Computed values

We ran r2SCAN meta-GGA on the (111) surface of Mg2Pb (space group Fm-3m) (8.0 Å film) (remark: doubtful: it includes the strain energy of another functional's geometry) and found that its surface energy σ is 0.5 J m⁻².
When a neutral gallium interstitial in gallium arsenide GaAs (space group I-4m2) (32-atom supercell at -3% (001) epitaxial strain) is calculated with DFT (PBE), the theoretical largest energy gap near the Fermi level is 0.586 eV and the theoretical occupied-unoccupied gap is 0.000 eV. As measured, undoped GaAs (phase not stated) has a band gap of 1.42 eV (298 K, direct, intrinsic).
When In3GaP2Sb2 (space group Fmm2) is calculated with SevenNet-l3i5 (machine-learned potential), the V/N is 30 Å³ per atom.
When a carbon substitutional in diamond cubic Si (x_C = 3.12%) is calculated with DFT (PBE), the lattice constant a is 5.397 angstrom, the average distance from the dopant site to its 4 nearest neighbors is 2.003 angstrom and the per-atom volume change ΔV/V0 is -3.895 %.
We ran r2SCAN meta-GGA on ordered Hf0.125Ti0.875Si (space group Pm) and found that its lattice constant a is 5.025 angstrom, its unit cell dimension b is 3.649 angstrom and its c-axis length is 13.12 angstrom.
When the (110) surface of sinoite (Si2N2O) (slab thickness = 18.9 Å) is calculated with r2SCAN meta-GGA, the nearest-neighbor distance averaged over all atoms is 1.655 angstrom, the extent of the slab's atomic coordinates along the surface normal is 17.16 angstrom and the shortest interatomic distance is 1.596 angstrom.
When ordered CdS0.8Se0.2 (space group R3m) is calculated with HSE06@PBE, the theoretical largest energy gap near the Fermi level is 1.552 eV and the theoretical occupied-unoccupied gap is 1.552 eV.
We ran DFT-LDA on ordered Cu2MnSi0.5Ge0.5S4 (space group Pm) and found that its hole effective mass (harmonic mean over directions) is 0.511 m₀ and its maximum spin magnetic moment on a single atom is 4.273 μ_B.